Relaxed structures from a DFT study of interstitial H in amorphous In-La oxide (In:La = 5:1)

They can include metastable forms and reference structures, such as a clean host or a free molecule. Learned potentials proposed many of the starting structures, and made any amorphous part.

A periodic cell (HIn50La10O90, charge +1), relaxed in r2SCAN:
151
Lattice="12.749 0 0 0 12.749 0 0 0 12.749" pbc="T T T"
In 0.338 9.047 0.022
In 8.712 0.552 0.105
O 0.294 6.648 0.11
In 3.644 3.718 0.299
La 6.13 10.268 0.265
In 9.66 3.945 0.405
In 7.766 6.856 0.422
O 3.01 6.096 0.534
O 11.146 8.512 0.82
In 5.501 0.557 0.939
O 7.204 1.796 1.08
O 5.808 6.726 1.136
O 8.021 8.9 1.227
In 11.779 12.212 1.223
O 12.558 3.231 1.308
In 1.05 4.989 1.269
O 9.476 5.96 1.418
O 9.575 11.9 1.39
O 1.066 0.248 1.533
In 3.64 7.854 1.723
La 2.697 11.415 1.736
O 5.194 3.793 1.812
O 1.784 8.955 1.79
O 9.582 2.81 2.089
O 2.409 3.323 2.078
O 6.522 11.857 2.32
In 10.007 9.195 2.379
O 4.094 0.67 2.477
O 4.814 9.521 2.57
In 0.846 1.931 2.733
O 11.825 10.466 2.703
In 7.607 2.602 2.893
In 5.763 5.524 2.932
O 0.761 5.978 3.059
O 11.727 0.534 3.198
In 6.782 8.926 3.203
In 8.44 12.005 3.241
In 4.061 2.728 3.3
La 0.319 8.235 3.438
O 4.274 6.975 3.523
In 9.186 5.941 3.555
O 7.282 6.978 3.67
O 10.624 7.643 3.682
O 8.615 9.987 3.694
In 10.664 2.284 3.867
O 7.427 4.389 3.888
O 8.77 1.17 4.015
In 5.37 12.581 4.043
O 5.899 1.921 4.145
O 10.509 4.449 4.287
O 12.721 2.804 4.393
O 3.61 11.461 4.4
In 12.634 4.849 4.519
In 11.881 11.568 4.508
O 4.582 4.481 4.61
O 2.694 1.823 4.742
In 4.007 9.442 4.846
O 2.252 8.268 4.936
O 7.122 12.056 5.103
In 3.32 6.229 5.172
O 6.048 9.154 5.22
H 8.933 9.56 5.244
O 12.133 9.448 5.455
In 6.2 3.443 5.661
O 1.78 4.949 5.735
O 9.133 6.528 5.745
O 0.889 11.588 5.684
O 10.2 11.888 5.658
In 2.527 0.019 5.822
In 10.741 7.876 5.851
O 12.053 6.176 6.037
In 8.695 0.615 6.131
O 10.321 2.085 6.115
O 8.91 9.283 6.207
In 2.567 3.111 6.41
La 7.007 7.048 6.377
In 7.242 10.596 6.543
La 9.979 4.585 6.655
In 1.132 9.614 6.659
O 7.1 1.819 6.864
O 7.511 4.563 6.901
O 4.458 6.535 7.017
O 3.24 9.683 7.013
O 4.219 12.604 6.996
O 4.608 3.032 7.064
O 1.312 1.587 7.388
In 11.871 1.864 7.54
In 0.722 5.598 7.583
O 12.075 3.975 7.693
O 1.425 7.648 7.764
La 10.619 10.85 7.783
O 8.29 12.002 7.836
O 11.182 8.235 7.864
O 6.049 9.815 7.942
In 5.317 1.248 8.144
O 2.195 4.162 8.338
In 3.431 7.827 8.315
In 7.927 2.976 8.446
In 4.238 10.944 8.393
O 7.705 7.382 8.631
O 0.249 10.268 8.574
O 11.541 0.227 8.838
O 9.943 2.76 8.903
La 4.463 4.56 9.058
O 9.736 5.624 9.111
In 9.775 7.768 9.291
In 0.066 8.267 9.333
In 1.744 2.376 9.383
O 3.877 2.08 9.546
O 9.456 9.823 9.455
O 6.771 4.272 9.59
O 0.147 5.994 9.641
O 5.341 12.306 9.557
O 6.991 1.553 9.651
In 6.516 8.78 9.688
O 4.335 9.104 9.691
In 11.358 4.44 9.778
O 2.781 11.467 9.945
In 7.439 12.17 9.972
O 3.371 6.449 10.062
O 12.458 2.675 10.171
In 7.917 5.826 10.305
In 10.504 1.311 10.427
La 0.434 11.844 10.565
O 11.367 8.243 10.823
O 9.342 12.344 10.943
In 3.799 0.376 10.967
O 1.458 8.388 10.989
O 7.209 10.203 10.976
O 1.722 1.096 11.076
O 6.433 7.181 11.073
In 1.596 6.159 11.228
In 3.082 9.777 11.259
O 4.792 4.516 11.485
O 9.055 7.344 11.502
La 6.61 2.902 11.655
La 9.7 9.949 11.724
O 9.181 2.31 11.815
O 11.044 4.745 11.84
In 4.681 6.587 11.948
O 1.724 4.074 12.016
O 11.725 0.775 12.181
In 0.342 2.37 12.223
O 7.87 4.848 12.249
O 6.854 12.536 12.179
O 11.826 10.816 12.276
O 4.478 1.845 12.372
In 10.948 6.75 12.421
O 1.658 10.73 12.448
O 4.279 8.675 12.569
O 4.231 11.728 12.681

A periodic cell (HIn50La10O90, charge +1), relaxed in HSE06:
151
Lattice="12.749 0 0 0 12.749 0 0 0 12.749" pbc="T T T"
In 0.34 9.05 0.048
In 8.685 0.545 0.096
O 0.28 6.64 0.095
In 3.64 3.709 0.296
La 6.132 10.281 0.278
In 9.652 3.948 0.408
In 7.789 6.848 0.439
O 3.005 6.126 0.509
O 11.126 8.518 0.789
In 5.497 0.576 0.935
O 7.2 1.812 1.075
O 5.84 6.688 1.107
O 12.563 3.236 1.248
O 8.008 8.893 1.241
In 11.768 12.201 1.221
In 1.048 4.996 1.256
O 9.47 5.952 1.431
O 9.575 11.934 1.382
O 1.053 0.208 1.562
In 3.643 7.859 1.722
La 2.707 11.42 1.727
O 5.152 3.785 1.817
O 1.784 8.955 1.803
O 9.586 2.842 2.109
O 2.397 3.305 2.068
O 6.533 11.877 2.308
In 10.025 9.169 2.386
O 4.102 0.671 2.478
O 4.846 9.485 2.592
In 0.806 1.939 2.662
O 11.809 10.456 2.717
In 7.622 2.584 2.897
In 5.769 5.497 2.911
O 0.722 5.972 3.04
O 11.712 0.529 3.191
In 6.799 8.902 3.221
In 8.442 11.993 3.222
In 4.049 2.723 3.308
O 4.246 6.874 3.451
La 0.361 8.226 3.473
In 9.194 5.93 3.562
O 7.286 6.958 3.677
O 10.643 7.638 3.687
O 8.625 9.986 3.673
In 10.663 2.279 3.877
O 7.419 4.376 3.86
O 8.78 1.145 4.012
In 5.401 12.588 4.021
O 5.909 1.917 4.137
O 12.72 2.816 4.321
O 10.509 4.446 4.311
O 3.667 11.469 4.42
In 12.64 4.847 4.518
In 11.895 11.571 4.505
O 4.594 4.454 4.63
O 2.742 1.833 4.793
O 2.321 8.245 4.915
In 4.027 9.462 4.889
O 7.131 12.032 5.1
In 3.349 6.218 5.162
O 6.054 9.118 5.247
H 8.952 9.579 5.238
O 12.186 9.42 5.45
In 6.198 3.42 5.664
O 1.794 4.951 5.735
O 9.152 6.533 5.749
O 0.919 11.585 5.653
O 10.259 11.904 5.697
In 2.547 0.019 5.801
In 10.762 7.874 5.849
O 12.066 6.167 6.035
In 8.702 0.602 6.127
O 10.322 2.085 6.125
O 8.93 9.306 6.194
In 2.591 3.125 6.429
La 7.024 7.007 6.367
In 7.256 10.586 6.552
La 9.984 4.585 6.651
In 1.126 9.645 6.695
O 7.103 1.802 6.87
O 7.534 4.537 6.874
O 4.46 6.554 7.007
O 3.224 9.698 7.024
O 4.627 3.045 7.098
O 4.158 12.625 7.062
O 1.276 1.632 7.391
In 11.85 1.882 7.572
In 0.724 5.596 7.582
O 12.053 3.993 7.706
O 1.416 7.658 7.773
La 10.612 10.87 7.809
O 8.307 12.002 7.829
O 11.172 8.251 7.856
O 6.053 9.914 7.986
In 5.303 1.258 8.163
O 2.198 4.172 8.337
In 3.419 7.815 8.308
In 7.919 2.969 8.441
In 4.218 10.959 8.418
O 7.699 7.418 8.6
O 0.234 10.271 8.591
O 11.54 0.24 8.861
O 9.927 2.76 8.921
La 4.45 4.553 9.095
O 9.719 5.641 9.116
In 9.753 7.779 9.26
In 0.048 8.264 9.333
In 1.738 2.376 9.361
O 9.455 9.827 9.46
O 3.86 2.091 9.552
O 6.773 4.274 9.578
O 0.149 5.996 9.636
O 5.326 12.328 9.578
O 6.984 1.558 9.656
In 6.496 8.791 9.677
O 4.308 9.1 9.67
In 11.343 4.459 9.775
O 2.782 11.459 9.985
In 7.418 12.167 9.979
O 3.357 6.447 10.065
O 12.46 2.706 10.157
In 7.904 5.836 10.301
In 10.493 1.304 10.439
La 0.445 11.847 10.597
O 11.326 8.22 10.789
O 9.317 12.347 10.943
In 3.793 0.384 10.974
O 6.384 7.154 10.987
O 1.425 8.396 10.999
O 7.197 10.193 10.983
O 1.716 1.106 11.056
In 1.594 6.169 11.227
In 3.07 9.748 11.258
O 4.795 4.509 11.495
O 9.022 7.354 11.513
La 6.619 2.915 11.649
La 9.698 9.937 11.707
O 9.193 2.297 11.839
O 11.005 4.762 11.827
O 1.732 4.089 12.024
In 4.692 6.58 11.958
O 11.758 0.764 12.155
In 0.339 2.389 12.175
O 7.879 4.846 12.235
O 6.844 12.527 12.191
O 11.831 10.807 12.28
O 4.489 1.85 12.36
In 10.941 6.76 12.391
O 1.669 10.714 12.46
O 4.292 8.686 12.573
O 4.235 11.747 12.709

A periodic cell (HIn50La10O90, charge -1), relaxed in r2SCAN:
151
Lattice="12.749 0 0 0 12.749 0 0 0 12.749" pbc="T T T"
O 0.321 6.596 0.116
In 3.622 3.72 0.232
O 3.056 6.078 0.259
La 6.164 10.22 0.347
In 9.708 3.976 0.368
In 7.782 6.922 0.395
In 5.516 0.514 0.872
O 8.238 9.041 0.983
O 7.239 1.757 1.074
O 11.295 8.553 1.066
O 9.656 11.98 1.224
In 11.868 12.261 1.193
O 1.127 0.576 1.257
O 12.494 3.25 1.339
In 1.021 4.957 1.315
O 9.5 6.095 1.426
In 3.493 7.756 1.649
O 1.751 8.885 1.624
O 5.193 3.669 1.712
O 6.12 6.991 1.663
La 2.466 11.432 1.774
O 9.567 3.017 2.135
O 2.398 3.327 2.054
O 6.609 11.767 2.287
O 4.171 0.583 2.445
In 9.768 8.983 2.445
O 0.096 10.854 2.627
O 4.577 9.315 2.739
In 0.814 1.981 2.785
In 7.61 2.662 2.853
In 5.499 5.356 2.925
O 0.478 6.018 2.99
O 3.512 6.199 2.975
O 11.754 0.62 3.132
In 8.574 12.017 3.088
In 4.036 2.591 3.227
La 0.281 8.32 3.333
In 6.339 8.379 3.379
In 9.293 5.806 3.517
H 8.105 8.31 3.548
O 7.434 4.597 3.632
O 10.635 7.572 3.709
O 9.97 10.631 3.686
O 8.815 1.183 3.942
In 10.663 2.32 3.861
In 5.509 12.51 4.006
O 5.97 1.899 4.093
O 10.559 4.42 4.34
In 11.888 11.525 4.427
O 3.683 11.554 4.41
O 12.725 2.815 4.509
O 2.623 1.766 4.648
O 4.472 4.223 4.622
In 12.646 4.898 4.573
O 5.655 6.763 4.574
O 2.342 8.23 4.87
In 3.947 9.573 4.956
O 7.339 11.982 5.003
In 3.478 6.268 5.071
O 6.009 9.338 5.284
O 12.106 9.421 5.426
O 8.967 6.51 5.566
In 6.132 3.378 5.678
O 1.805 5.037 5.699
O 0.98 11.481 5.65
In 10.581 7.948 5.849
In 2.522 0.021 5.85
O 10.84 12.489 6.022
In 8.732 0.63 6.084
O 10.12 2.295 6.096
O 11.939 6.168 6.106
In 2.542 3.145 6.273
La 6.941 7.058 6.53
O 9.015 9.24 6.541
In 7.39 10.506 6.494
La 9.992 4.636 6.718
In 1.091 9.573 6.654
O 7.055 1.757 6.847
O 7.45 4.512 6.863
O 4.547 2.939 7.045
O 4.225 12.534 7.01
O 4.418 6.411 7.124
O 3.225 9.634 7.067
O 1.32 1.529 7.24
In 11.842 1.61 7.159
In 0.693 5.554 7.56
O 12.1 3.83 7.661
O 1.395 7.626 7.745
La 10.605 10.789 7.776
O 8.352 12.023 7.769
O 11.212 8.178 7.914
O 6.157 9.851 7.997
In 5.279 1.196 8.148
O 2.161 4.098 8.268
In 3.394 7.774 8.314
In 7.887 2.955 8.415
In 4.3 10.879 8.399
O 0.232 10.234 8.573
O 11.657 0.293 8.839
O 7.678 7.332 8.809
O 9.874 2.835 8.93
La 4.427 4.453 8.995
O 9.768 5.663 9.096
In 1.603 2.317 9.273
In 9.783 7.809 9.343
In 0.084 8.232 9.359
O 3.788 2.024 9.498
O 6.927 1.566 9.643
O 6.787 4.3 9.591
O 0.15 5.966 9.628
O 9.501 9.847 9.564
O 5.349 12.272 9.574
O 4.381 8.988 9.729
In 11.359 4.409 9.761
In 6.551 8.798 9.761
O 2.812 11.393 9.91
O 3.319 6.354 9.976
In 7.442 12.172 9.952
O 12.467 2.719 10.296
In 10.579 1.377 10.358
In 7.98 5.793 10.358
La 0.417 11.804 10.495
O 9.351 12.415 10.835
In 3.76 0.346 10.941
O 1.691 1.025 10.97
O 11.5 8.333 10.979
O 1.552 8.36 10.968
O 7.205 10.227 11.035
In 1.567 6.089 11.235
O 6.504 7.212 11.295
In 3.146 9.802 11.306
O 4.827 4.519 11.443
O 9.139 7.348 11.483
La 6.614 2.921 11.665
In 4.596 6.64 11.692
O 9.193 2.383 11.77
O 10.981 4.864 11.799
La 9.719 10.03 11.819
O 1.701 3.999 12.055
O 11.674 0.782 12.159
O 6.888 12.532 12.157
O 4.474 1.82 12.323
In 0.436 2.224 12.334
O 7.859 4.88 12.32
O 11.854 10.846 12.273
O 1.667 10.77 12.41
In 10.988 6.826 12.524
O 4.337 8.626 12.593
In 8.757 0.599 12.742
In 0.335 9.068 12.691
O 4.24 11.659 12.67

A periodic cell (HIn50La10O90, charge -1), relaxed in HSE06:
151
Lattice="12.749 0 0 0 12.749 0 0 0 12.749" pbc="T T T"
O 0.309 6.566 0.098
In 3.62 3.732 0.237
O 3.064 6.104 0.252
In 9.683 3.978 0.357
In 7.791 6.928 0.385
La 6.17 10.252 0.36
In 5.497 0.541 0.878
O 8.266 9.049 0.962
O 7.215 1.791 1.061
O 11.31 8.53 1.055
O 1.115 0.554 1.246
O 9.655 12.022 1.219
In 11.857 12.258 1.182
O 12.495 3.249 1.272
In 1.006 4.952 1.3
O 9.503 6.091 1.41
O 1.76 8.877 1.633
O 5.153 3.674 1.723
O 6.162 6.989 1.677
In 3.509 7.768 1.659
La 2.45 11.437 1.751
O 9.581 3.007 2.122
O 2.38 3.32 2.056
O 6.637 11.794 2.284
In 9.79 8.982 2.422
O 4.175 0.593 2.464
O 0.103 10.857 2.624
In 0.773 1.991 2.71
In 7.632 2.66 2.849
O 4.614 9.296 2.769
In 5.526 5.348 2.915
O 0.491 6.009 2.983
O 3.555 6.209 2.971
O 11.749 0.621 3.113
In 8.595 12.015 3.092
In 4.021 2.599 3.238
La 0.312 8.309 3.347
In 6.348 8.352 3.416
In 9.318 5.804 3.504
O 7.472 4.612 3.558
H 8.106 8.377 3.553
O 10.001 10.636 3.638
O 10.634 7.58 3.702
O 8.82 1.178 3.949
In 10.666 2.312 3.858
In 5.541 12.521 3.986
O 5.991 1.904 4.083
O 10.565 4.412 4.337
O 12.735 2.829 4.429
In 11.906 11.521 4.419
O 3.76 11.55 4.463
O 4.502 4.215 4.619
In 12.66 4.895 4.564
O 5.68 6.727 4.577
O 2.679 1.775 4.714
O 2.397 8.211 4.865
In 3.976 9.565 4.985
O 7.346 11.957 5.003
In 3.49 6.251 5.058
O 6.018 9.265 5.363
O 12.157 9.389 5.412
O 8.987 6.507 5.568
O 1.011 11.474 5.636
In 6.105 3.322 5.697
O 1.813 5.027 5.704
In 2.542 0.013 5.84
In 10.593 7.952 5.842
O 10.874 12.475 6.017
In 8.731 0.617 6.086
O 10.137 2.27 6.098
O 11.946 6.151 6.093
In 2.534 3.143 6.305
La 6.935 6.917 6.524
O 9.09 9.311 6.511
In 7.404 10.48 6.502
La 10.011 4.618 6.698
In 1.095 9.596 6.68
O 7.464 4.47 6.819
O 7.042 1.736 6.867
O 4.542 2.953 7.079
O 4.414 6.401 7.128
O 3.225 9.64 7.087
O 4.154 12.564 7.097
In 11.826 1.583 7.184
O 1.276 1.548 7.253
In 0.681 5.557 7.559
O 12.075 3.845 7.67
O 1.392 7.63 7.756
La 10.595 10.793 7.781
O 8.388 12.031 7.75
O 11.205 8.165 7.912
O 6.199 10.027 8.09
In 5.25 1.21 8.188
O 2.142 4.1 8.272
In 3.389 7.766 8.301
In 7.875 2.949 8.415
In 4.281 10.899 8.432
O 0.223 10.232 8.583
O 7.654 7.364 8.787
O 11.64 0.289 8.861
O 9.851 2.828 8.941
La 4.389 4.444 9.032
O 9.738 5.665 9.082
In 1.583 2.317 9.263
In 9.768 7.806 9.325
In 0.069 8.23 9.359
O 3.761 2.049 9.518
O 6.77 4.313 9.561
O 0.146 5.966 9.626
O 9.496 9.834 9.562
O 5.315 12.309 9.621
O 6.912 1.576 9.652
O 4.375 8.978 9.709
In 11.337 4.417 9.751
In 6.542 8.817 9.758
O 3.313 6.362 9.985
O 2.808 11.379 9.952
In 7.405 12.163 9.958
O 12.459 2.736 10.279
In 7.955 5.809 10.341
In 10.553 1.365 10.364
La 0.414 11.802 10.516
O 9.305 12.418 10.838
In 3.741 0.355 10.964
O 1.679 1.025 10.952
O 11.486 8.324 10.97
O 1.529 8.358 10.978
O 7.198 10.226 11.05
In 1.563 6.094 11.232
O 6.492 7.212 11.281
In 3.131 9.773 11.305
O 4.829 4.527 11.452
O 9.129 7.343 11.465
La 6.608 2.938 11.655
In 4.593 6.649 11.691
O 9.185 2.367 11.785
O 10.945 4.864 11.781
La 9.714 10.021 11.796
O 11.702 0.76 12.116
O 1.715 4.009 12.057
O 6.86 12.522 12.183
O 4.473 1.835 12.319
In 0.422 2.238 12.282
O 7.854 4.885 12.294
O 11.848 10.835 12.275
O 1.665 10.75 12.414
In 10.983 6.821 12.499
O 4.346 8.645 12.597
In 8.712 0.595 12.74
In 0.331 9.065 12.701
O 4.229 11.683 12.713

A periodic cell (In50La10O90), relaxed in r2SCAN:
150
Lattice="12.749 0 0 0 12.749 0 0 0 12.749" pbc="T T T"
In 8.764 0.588 0.017
O 0.27 6.672 0.108
In 3.601 3.723 0.23
O 3.006 6.119 0.254
La 6.12 10.286 0.345
In 9.757 3.95 0.364
In 7.752 6.832 0.453
In 5.514 0.57 0.897
O 11.12 8.656 0.886
O 7.253 1.776 1.071
O 9.621 11.877 1.222
In 11.866 12.25 1.167
O 1.127 0.553 1.267
O 12.477 3.266 1.303
In 0.988 4.987 1.276
O 9.528 6.038 1.399
O 5.994 6.952 1.532
In 3.486 7.775 1.632
O 5.171 3.683 1.703
O 1.73 8.893 1.658
O 7.945 8.891 1.798
La 2.503 11.45 1.77
O 9.607 2.943 2.104
O 2.378 3.354 2.055
O 6.577 11.828 2.293
O 4.151 0.634 2.459
In 9.942 9.183 2.481
O 12.689 10.767 2.583
In 0.802 1.994 2.745
O 4.543 9.374 2.669
In 7.642 2.681 2.849
In 5.53 5.368 2.907
O 0.485 6.015 2.981
O 3.551 6.249 2.996
O 11.754 0.616 3.104
In 8.526 12.05 3.105
In 4.029 2.646 3.24
In 6.363 8.447 3.193
La 0.379 8.291 3.432
O 7.492 4.635 3.536
In 9.35 5.824 3.48
O 10.643 7.646 3.668
O 9.906 10.712 3.835
In 10.675 2.316 3.864
O 8.822 1.202 3.954
In 5.494 12.579 4.026
O 5.981 1.958 4.091
O 10.588 4.426 4.317
O 5.865 6.837 4.442
O 3.699 11.571 4.411
In 11.891 11.565 4.421
O 12.743 2.796 4.492
O 4.53 4.297 4.623
In 12.678 4.876 4.566
O 2.676 1.806 4.689
O 2.404 8.246 4.859
In 4.019 9.59 4.912
O 7.314 12.051 5.023
In 3.502 6.275 5.068
O 6.13 9.389 5.109
O 12.126 9.457 5.426
O 8.988 6.548 5.494
O 1.002 11.507 5.599
In 6.15 3.41 5.695
O 1.826 5.045 5.698
In 2.541 0.044 5.847
In 10.598 7.977 5.818
O 10.879 12.551 6.033
In 8.736 0.672 6.094
O 10.121 2.335 6.096
O 11.97 6.201 6.057
In 2.549 3.157 6.312
La 6.979 7.155 6.486
O 8.98 9.209 6.521
In 7.41 10.543 6.472
La 9.998 4.673 6.689
In 1.119 9.628 6.652
O 7.495 4.545 6.844
O 7.062 1.792 6.863
O 4.457 6.482 7.047
O 3.258 9.669 7.021
O 4.245 12.566 7.007
O 4.566 2.987 7.062
In 11.842 1.631 7.164
O 1.32 1.541 7.259
In 0.703 5.584 7.542
O 12.102 3.867 7.642
O 1.411 7.663 7.723
La 10.627 10.822 7.736
O 8.368 12.039 7.757
O 11.22 8.212 7.859
O 6.142 9.784 7.91
In 5.298 1.225 8.15
O 2.166 4.123 8.279
In 3.415 7.803 8.276
In 7.9 3 8.42
In 4.32 10.899 8.376
O 0.247 10.264 8.555
O 11.649 0.299 8.842
O 7.696 7.37 8.804
O 9.887 2.859 8.93
La 4.43 4.484 9.016
O 9.761 5.703 9.123
In 1.614 2.338 9.28
In 9.779 7.846 9.275
In 0.073 8.25 9.324
O 3.804 2.038 9.499
O 9.492 9.892 9.51
O 6.946 1.589 9.646
O 6.783 4.331 9.59
O 0.161 5.987 9.604
O 5.38 12.269 9.563
In 11.364 4.427 9.738
O 4.371 9.035 9.695
In 6.536 8.817 9.752
O 2.831 11.424 9.907
O 3.319 6.407 9.968
In 7.456 12.201 9.966
O 12.463 2.724 10.284
In 10.573 1.387 10.354
In 7.968 5.844 10.362
La 0.441 11.831 10.469
O 11.375 8.264 10.836
O 9.356 12.418 10.848
In 3.776 0.365 10.938
O 1.706 1.055 10.982
O 1.482 8.404 10.973
O 7.217 10.211 11.065
In 1.55 6.138 11.226
O 6.476 7.213 11.258
In 3.114 9.8 11.273
O 4.808 4.533 11.452
O 9.034 7.477 11.634
La 6.623 2.936 11.66
In 4.589 6.65 11.718
La 9.748 10.04 11.736
O 9.201 2.365 11.776
O 10.979 4.878 11.77
O 1.679 4.039 12.05
O 11.668 0.78 12.167
O 11.881 10.837 12.191
O 6.882 12.543 12.168
O 4.475 1.836 12.316
In 0.424 2.241 12.31
O 7.886 4.87 12.293
O 1.689 10.783 12.432
In 10.935 6.841 12.47
O 4.318 8.664 12.567
In 0.338 9.092 12.747
O 4.256 11.691 12.708

A periodic cell (HIn50La10O90, charge +1), relaxed in r2SCAN:
151
Lattice="12.749 0 0 0 12.749 0 0 0 12.749" pbc="T T T"
In 0.338 9.038 0.05
In 8.702 0.552 0.112
O 0.257 6.653 0.076
La 6.118 10.25 0.223
In 3.619 3.699 0.286
In 9.65 3.925 0.38
In 7.738 6.848 0.416
O 2.971 6.094 0.526
O 11.098 8.52 0.783
In 5.481 0.536 0.931
O 7.176 1.786 1.06
O 5.766 6.718 1.123
O 8.023 8.907 1.143
In 1.025 4.987 1.239
In 11.78 12.204 1.189
O 12.542 3.221 1.27
O 9.475 5.944 1.379
O 9.576 11.877 1.365
O 1.063 0.235 1.518
In 3.629 7.846 1.712
La 2.696 11.4 1.73
O 5.172 3.785 1.796
O 1.761 8.932 1.798
O 9.565 2.754 2.044
O 2.394 3.315 2.06
O 6.513 11.854 2.309
In 9.995 9.182 2.396
O 4.081 0.651 2.476
O 4.814 9.515 2.534
In 0.834 1.929 2.703
O 11.84 10.437 2.666
In 7.592 2.575 2.879
In 5.746 5.516 2.921
O 0.729 5.968 3.026
O 11.718 0.522 3.157
In 6.78 8.919 3.176
In 8.438 11.979 3.244
In 4.049 2.711 3.287
In 9.176 5.913 3.51
O 4.256 6.988 3.53
La 0.296 8.206 3.468
O 7.286 6.959 3.572
O 10.623 7.623 3.655
O 8.574 9.968 3.655
In 10.647 2.255 3.844
O 7.413 4.364 3.867
O 8.752 1.152 4.009
In 5.373 12.559 4.048
O 5.886 1.905 4.142
O 10.493 4.409 4.234
O 12.707 2.795 4.363
O 3.606 11.441 4.394
In 11.893 11.561 4.445
In 12.607 4.845 4.495
O 4.574 4.471 4.588
O 2.678 1.819 4.728
In 4.014 9.419 4.83
O 2.226 8.281 4.942
O 7.124 12.025 5.115
In 3.332 6.207 5.178
O 6.048 9.109 5.192
O 12.08 9.476 5.48
In 6.199 3.44 5.648
O 10.179 11.856 5.567
O 1.759 4.954 5.709
O 9.11 6.452 5.659
O 0.868 11.579 5.672
In 2.509 0.014 5.804
In 10.601 7.936 5.821
O 12.011 6.204 5.986
In 8.673 0.579 6.14
O 10.314 2.041 6.097
In 2.542 3.112 6.391
La 7.082 7.12 6.397
In 7.415 10.459 6.434
La 9.966 4.55 6.6
O 8.898 9.044 6.591
In 1.153 9.577 6.618
O 7.086 1.795 6.869
O 7.52 4.531 6.897
O 4.591 3.038 7.042
O 4.455 6.519 7.017
O 3.264 9.664 6.993
O 4.191 12.614 6.985
O 1.294 1.584 7.369
In 11.853 1.853 7.539
In 0.673 5.612 7.542
La 10.747 10.809 7.586
O 12.054 3.971 7.661
O 1.417 7.639 7.748
O 8.379 11.921 7.847
O 11.216 8.194 7.858
O 6.132 9.856 7.927
In 5.294 1.256 8.121
O 2.168 4.172 8.312
In 3.416 7.812 8.291
In 4.285 10.936 8.345
In 7.921 2.984 8.438
O 0.264 10.256 8.529
O 7.68 7.343 8.705
O 11.542 0.183 8.806
O 9.938 2.712 8.881
La 4.443 4.561 9.033
O 9.697 5.567 9.077
H 8.655 10.197 9.087
In 9.764 7.702 9.213
In 0.052 8.264 9.322
In 1.734 2.378 9.356
O 9.486 9.827 9.412
O 3.863 2.086 9.531
O 5.321 12.318 9.547
O 6.975 1.564 9.645
O 6.743 4.264 9.586
O 0.112 5.991 9.62
In 11.335 4.413 9.747
In 6.435 8.746 9.682
O 4.313 9.106 9.657
O 2.777 11.452 9.915
In 7.4 12.22 9.993
O 12.445 2.655 10.13
O 3.35 6.454 10.053
In 7.886 5.814 10.316
In 10.479 1.259 10.398
La 0.427 11.825 10.53
O 11.28 8.28 10.754
In 3.773 0.367 10.947
O 7.261 10.182 10.901
O 1.703 1.085 11.045
O 1.42 8.391 10.981
O 9.32 12.306 10.953
O 6.403 7.184 11.107
In 1.567 6.151 11.199
In 3.056 9.776 11.234
O 4.758 4.506 11.472
O 9.032 7.328 11.476
La 6.579 2.901 11.651
O 9.166 2.289 11.787
O 11.022 4.735 11.806
La 9.695 9.923 11.826
In 4.643 6.572 11.946
O 1.7 4.072 11.99
O 11.72 0.754 12.145
In 0.321 2.363 12.185
O 6.846 12.505 12.177
O 7.842 4.834 12.252
O 11.817 10.795 12.258
O 4.455 1.825 12.362
In 10.917 6.745 12.383
O 1.644 10.723 12.445
O 4.249 8.675 12.544
O 4.222 11.713 12.662
